DFT results

When C (#227) (tensile axis ∥ [210], all other σij = 0) is calculated with DFT (r2SCAN) (remark: past the first instability in r2SCAN), the energy relative to the unstrained structure at 20% tensile strain is 558.2 meV atom⁻¹, the energy relative to the unstrained structure at 22.5% tensile strain is 669.2 meV atom⁻¹, the energy relative to the unstrained structure at 25% tensile strain is 781.1 meV atom⁻¹, the energy relative to the unstrained structure at 27.5% tensile strain is 891.8 meV atom⁻¹ and the energy relative to the unstrained structure at 30% tensile strain is 998.9 meV atom⁻¹.
When Ir (#225) (under [111] uniaxial compressive stress) is calculated with DFT (r2SCAN) (remark: past the first instability in r2SCAN), the strain energy at 10% compressive strain is 366.2 meV atom⁻¹, the strain energy at 12% compressive strain is 538.2 meV atom⁻¹, the strain energy at 14% compressive strain is 737.6 meV atom⁻¹, the strain energy at 14.5% compressive strain is 792.5 meV atom⁻¹, the strain energy at 16% compressive strain is 951.4 meV atom⁻¹ and the strain energy at 18% compressive strain is 1130.5 meV atom⁻¹.
We ran DFT (PBEsol) on Fe (Im-3m) (in shear on (001) along [100], other stresses relaxed) and found that its strain energy at 1.4% shear strain is 0.9 meV atom⁻¹, its strain energy at 3.5% shear strain is 5.5 meV atom⁻¹, its strain energy at 7% shear strain is 21.8 meV atom⁻¹, its strain energy at 10.5% shear strain is 48.4 meV atom⁻¹, its strain energy at 14% shear strain is 84.9 meV atom⁻¹ and its strain energy at 17.5% shear strain is 130.8 meV atom⁻¹.
When Al₂O₃ (#167) (α-Al2O3 structure type, uniaxial deformation normal to the (112̄0) plane, no Poisson relaxation) is calculated with DFT (r2SCAN), the energy relative to the unstrained structure at 1.2% tensile strain is 1.9 meV atom⁻¹, the energy relative to the unstrained structure at 3% tensile strain is 11.4 meV atom⁻¹, the energy relative to the unstrained structure at 6% tensile strain is 43.4 meV atom⁻¹, the energy relative to the unstrained structure at 9% tensile strain is 91.8 meV atom⁻¹ and the energy relative to the unstrained structure at 12% tensile strain is 151.8 meV atom⁻¹.
When an ordered alloy with Al on 1 of 16 Si sites in Si (Fd-3m) (neutral Si15Al cell of symmetry F-43m, in shear on (111) along [11-2], other stresses relaxed) is calculated with DFT (r2SCAN), the strain energy at 1.4% shear strain is 0.5 meV atom⁻¹, the strain energy at 3.5% shear strain is 3.0 meV atom⁻¹, the strain energy at 7% shear strain is 12.3 meV atom⁻¹, the strain energy at 10.5% shear strain is 28.3 meV atom⁻¹, the strain energy at 14% shear strain is 50.4 meV atom⁻¹ and the strain energy at 17.5% shear strain is 78.2 meV atom⁻¹.
When Mo (#229) (fully relaxed (110)[11̄0] shear deformation) is calculated with DFT (r2SCAN), the strain energy at 17.5% shear strain is 213.7 meV atom⁻¹, the strain energy at 18.4% shear strain is 230.2 meV atom⁻¹, the strain energy at 19.2% shear strain is 245.9 meV atom⁻¹ and the strain energy at 21% shear strain is 274.8 meV atom⁻¹.
We ran DFT (r2SCAN) on an ordered alloy with Sc on 1 of 8 Al sites in AlN (P63mc) (wurtzite structure, neutral Al7ScN8 cell of symmetry P3m1, in tension along [0001], other stresses relaxed) and found that its energy relative to the unstrained structure at 15% tensile strain is 204.9 meV atom⁻¹, its energy relative to the unstrained structure at 15.6% tensile strain is 220.1 meV atom⁻¹ and its energy relative to the unstrained structure at 16% tensile strain is 227.4 meV atom⁻¹.
We ran DFT (r2SCAN) on an ordered alloy with boron at a site fraction x = 1/8 on the gallium sublattice of GaAs (#216) (charge-neutral Ga₇BAs₈ cell with F4̄3m symmetry, under [111] uniaxial tensile stress, remaining stresses zero) and found that its energy relative to the unstrained structure at 1% tensile strain is 1.0 meV atom⁻¹, its energy relative to the unstrained structure at 2.5% tensile strain is 6.1 meV atom⁻¹, its energy relative to the unstrained structure at 5% tensile strain is 23.3 meV atom⁻¹, its energy relative to the unstrained structure at 7.5% tensile strain is 50.0 meV atom⁻¹, its energy relative to the unstrained structure at 8.8% tensile strain is 65.8 meV atom⁻¹ and its energy relative to the unstrained structure at 10% tensile strain is 82.0 meV atom⁻¹.